With r²SCAN+rVV10, we obtain for C13H17N5OS2Zn [P-1] a modulus of the oxygen nuclear quadrupole coupling e²Qq/h of 10.4 MHz and a highest nuclear quadrupole resonance frequency of oxygen of 2.80 MHz.
With r²SCAN, we obtain for ordered ZnGa0.5Al0.5 [P4/mmm, #123] a modulus of the gallium nuclear quadrupole coupling e²Qq/h of 8.71 MHz, a highest nuclear quadrupole resonance frequency of gallium of 4.35 MHz and an aluminum electric field gradient (V_zz) of 0.02 ×10²¹ V/m².
Calculations on La2Ag4Zn3Al [P-4m2, #115] with r²SCAN yield a modulus of the aluminum nuclear quadrupole coupling e²Qq/h of 4.81 MHz and a highest nuclear quadrupole resonance frequency of aluminum of 1.44 MHz.
With r²SCAN, we obtain for Rb2BaPa2O7 [I4/mmm, #139] a modulus of the barium nuclear quadrupole coupling e²Qq/h of 5.43 MHz, a highest nuclear quadrupole resonance frequency of barium of 2.72 MHz, a protactinium electric field gradient (V_zz) of 1.43 ×10²¹ V/m² and an asymmetry parameter η of the Pa EFG tensor of 0.00.
Calculations on ZrTi2Ni [Cmcm, #63] with r²SCAN yield a modulus of the titanium nuclear quadrupole coupling e²Qq/h of 20.8 MHz, a highest nuclear quadrupole resonance frequency of titanium of 4.31 MHz, a nickel electric field gradient (V_zz) of 3.32 ×10²¹ V/m², an asymmetry parameter η of the Ni EFG tensor of 0.11, a modulus of the nickel nuclear quadrupole coupling e²Qq/h of 13.0 MHz and a highest nuclear quadrupole resonance frequency of nickel of 6.52 MHz.
Calculations on BaLaCuO2(BO3) [P4bm] with r²SCAN yield a modulus of the lanthanum nuclear quadrupole coupling e²Qq/h of 2.09 MHz, a highest nuclear quadrupole resonance frequency of lanthanum of 0.448 MHz, a copper electric field gradient (V_zz) of -8.79 ×10²¹ V/m², an asymmetry parameter η of the Cu EFG tensor of 0.09, a modulus of the copper nuclear quadrupole coupling e²Qq/h of 46.8 MHz and a highest nuclear quadrupole resonance frequency of copper of 23.4 MHz.
Calculations on ordered KIn0.5Ga0.5O2 [I-4, #82] with r²SCAN yield a modulus of the gallium nuclear quadrupole coupling e²Qq/h of 17.1 MHz, a highest nuclear quadrupole resonance frequency of gallium of 8.57 MHz, an oxygen electric field gradient (V_zz) of 7.37 ×10²¹ V/m², an asymmetry parameter η of the O EFG tensor of 0.41, a modulus of the oxygen nuclear quadrupole coupling e²Qq/h of 4.56 MHz and a highest nuclear quadrupole resonance frequency of oxygen of 1.33 MHz.
Calculations on Sr2MnTiO6 [P4/mmm] with r²SCAN+U yield a modulus of the manganese nuclear quadrupole coupling e²Qq/h of 37.5 MHz, a highest nuclear quadrupole resonance frequency of manganese of 11.3 MHz, a titanium electric field gradient (V_zz) of 3.81 ×10²¹ V/m², an asymmetry parameter η of the Ti EFG tensor of 0.00, a modulus of the titanium nuclear quadrupole coupling e²Qq/h of 22.8 MHz and a highest nuclear quadrupole resonance frequency of titanium of 4.88 MHz.
With r²SCAN+U, we obtain for BaMnMo2O8 [R-3, #148] a modulus of the manganese nuclear quadrupole coupling e²Qq/h of 1.45 MHz, a highest nuclear quadrupole resonance frequency of manganese of 0.436 MHz, a molybdenum electric field gradient (V_zz) of 10.3 ×10²¹ V/m², an asymmetry parameter η of the Mo EFG tensor of 0.00, a modulus of the molybdenum nuclear quadrupole coupling e²Qq/h of 5.46 MHz and a highest nuclear quadrupole resonance frequency of molybdenum of 1.64 MHz.
Calculations on SrYMgIn [P4mm, #99] with r²SCAN yield a modulus of the indium nuclear quadrupole coupling e²Qq/h of 130 MHz and a highest nuclear quadrupole resonance frequency of indium of 21.6 MHz.
Calculations on Na2Li2OsO6 [P-31m, #162] with r²SCAN yield a modulus of the lithium nuclear quadrupole coupling e²Qq/h of 0.036 MHz, a highest nuclear quadrupole resonance frequency of lithium of 0.018 MHz, an oxygen electric field gradient (V_zz) of 2.50 ×10²¹ V/m², an asymmetry parameter η of the O EFG tensor of 0.38, a modulus of the oxygen nuclear quadrupole coupling e²Qq/h of 1.55 MHz and a highest nuclear quadrupole resonance frequency of oxygen of 0.452 MHz.
With r²SCAN, we obtain for Y2CSb [R-3m] a modulus of the antimony nuclear quadrupole coupling e²Qq/h of 434 MHz and a highest nuclear quadrupole resonance frequency of antimony of 130 MHz.